DFT results

## AlCl3 adsorbed on the Mo(110) surface
detailed balance with unit sticking on optB88-vdW//rev-vdW-DF2 results
remark: the same calculation in rev-vdW-DF2 missed its lab check on binding energies; some starts fell apart, so it may be short-lived
log10(k_des/s⁻¹) at 200 °C: -8.9
log10(k_des/s⁻¹) at 300 °C: -4.6
log10(k_des/s⁻¹) at 400 °C: -1.6